TaNbP2 [Imm2] by RPBE (remark: doubtful: it includes the strain energy of another functional's geometry) → configurational energy relative to the ordered Pmm2 structure containing 25% unlike pairs -1.270 meV per atom